Calculated properties

Task: estimate the r2SCAN meta-GGA result for orthorhombic MnAlSn [Pnma, #62].
Answer: volume 15.3 Å³/atom

Q: What does EAM (force field) give for hexagonal MoNi2 [P6/mmm, #191]?
A: The elastic constant C44 is 27.37 GPa, the Poisson's ratio (Hill average) is 0.334, the longitudinal speed of sound in a polycrystal is 4.652 km/s, the transverse speed of sound in a polycrystal is 2.321 km/s and the elastic Debye temperature is 328.6 K.

Task: estimate the DFT (PBEsol) result for monoclinic CdHgZn4Se2Te4 [P2, #3].
Answer: volume 25.1 Å³/atom

Q: What does SOGGA11 give for tetragonal Cu4As [I4/m, #87]?
A: The density of states within about 0.2 eV of the Fermi level is 0.331 states/eV per atom, the shear modulus (Hill average) is 30.53 GPa, the Young's modulus (Hill average) is 85.13 GPa, the elastic constant C11 is 173.7 GPa, the elastic constant C12 is 114.8 GPa and the elastic constant C13 is 115.8 GPa.